DFT results

monoclinic V3Si2O8 (Pc)
functional: r²SCAN+U
net magnetic moment μ: 0.00 μ_B/atom

monoclinic AgPtAuO2 (P2/m)
functional: r2SCAN
remark: the magnetic order is undecided
net magnetic moment μ: 0.03 μ_B/atom

tetragonal CaMn2Ge2H (P4/mmm)
functional: r2SCAN
net magnetic moment μ: 0.00 μ_B/atom

tetragonal Fe6Al9Ge (P4mm)
functional: r2SCAN
net magnetic moment μ: 0.01 μ_B/atom

tetragonal Ba2Ti5O9 (P4/mmm)
functional: r2SCAN
net magnetic moment μ: 0.00 μ_B/atom

triclinic Y2VTe5 (P-1)
functional: r²SCAN+rVV10
remark: the magnetic order is undecided
net magnetic moment μ: 0.20 μ_B/atom

orthorhombic VCr2C (Cmcm)
functional: r2SCAN
net magnetic moment μ: 0.00 μ_B/atom

orthorhombic La2Ni2Te5 (Pbam)
functional: r²SCAN+rVV10
net magnetic moment μ: 0.00 μ_B/atom

hexagonal RaSnWO6 (P63/mmc)
functional: r2SCAN
net magnetic moment μ: 0.00 μ_B/atom

tetragonal Cs3MnCl5 (I4/mcm)
functional: r²SCAN+U+rVV10
remark: the magnetic order is undecided
net magnetic moment μ: 0.00 μ_B/atom

monoclinic Cs2ZnSiS4 (C2)
functional: r2SCAN
net magnetic moment μ: 0.00 μ_B/atom

orthorhombic MgMoSb2 (Pmma)
functional: r²SCAN+rVV10
net magnetic moment μ: 0.00 μ_B/atom